Computed values

Ba$_2$TiSnO$_6$ [P4/mmm, tetragonal], at 6 gigapascals; PBE0; computed min. direct gap: 4.284 eV